According to GGA-PBE, MgZn7O8 (No. 6) (+0.8% uniaxial strain along [010]) has a hole eff. mass (directional harmonic avg.) of 0.545 m_0, a strain energy of 0.287 meV/atom and a tension-positive uniaxial stress of 0.954 GPa. According to GFN1-xTB (tight binding), Ga3ScO6 (R-3) has an aggregate shear-wave velocity VS of 2.151 km s⁻¹ and a Debye characteristic temperature from elastic data of 334.5 K.